Computed values

Compound; Symmetry; Case; Functional; Remark; Formation energy [eV]
CaTl₃; Pm3̄m, #221; neutral B interstitial (Bᵢ), 32-atom cell, Ca-rich; r2SCAN+SOC; doubtful: it includes the strain energy of another functional's geometry; 2.40